{"compound": "α-cristobalite SiO2(101) with 4.9 single silanols per nm²", "system": "etch step (*O)2TiF2 + HF(g) → (*O)TiF3 + *OH (HF breaking the Ti-O back bond; once the site has reacted with 1 HF; Ti in place of the reacting Si atom; the site also has a dative bond to *OH), 1.63 nm² cell", "method": "rev-vdW-DF2//r²SCAN+rVV10", "remark": "r2SCAN+rVV10 missed its lab check on barriers", "forward barrier from the adsorbed state [eV]": 0.58, "energy of the transition state with respect to the infinitely separated reactants [eV]": -0.09, "activation energy E_a of the reverse reaction from an intermediate [eV]": 0.28}
{"compound": "otherwise clean 1 ML Ge/Si(001)-(2×1)", "system": "reaction SiH2* → Si* + H2(g) (elimination from an adsorbed fragment; the group's H leaves with one of its own H atoms) bridging neighbouring atoms of two dimers in one row (Ge and Ge), periodic surface cell, 2.36 nm²", "method": "rev-vdW-DF2//r²SCAN+rVV10", "remark": "not checked against measurements; the reference surface relaxed to a lower form", "activation energy [eV]": 1.83, "barrier for the back reaction of the adsorbed products [eV]": 0.99}
{"compound": "H-passivated Si(100)-2×1 with each dimer atom bonded to one H", "system": "reaction Si-H* + Si(nPr)(OMe)3 → Si-OMe* + SiH(nPr)(OMe)2 (Si(nPr)(OMe)3 = trimethoxy(propyl)silane), simulation cell cross-section 1.18 nm²", "method": "r²SCAN+rVV10", "remark": "this method missed its lab check on barriers", "activation energy E_a referenced to the adsorbed state [eV]": 1.24, "energy of the transition state with respect to the separated reactants [eV]": 0.76}
{"compound": "a-HfO₂ surface, OH coverage 6.7 nm⁻²", "system": "etch step *Hf + *OH + HF(g) + H2O(g) → *Hf-F + H2O(g) + H2O(g) (HF turning OH into H2O, with H2O as the proton's relay), 1.19 nm^2 surface supercell", "method": "HSE06-D3(BJ)//r²SCAN+rVV10", "remark": "not checked against measurements; one patch of a glass that a learned potential made; the barrier may be largely the molecule's release from another site", "activation energy E_a, referenced to the adsorbed state [eV]": 0.44, "E_TS − E_separated reactants [eV]": -1.14, "E_TS − E_products(ads) [eV]": 0.49}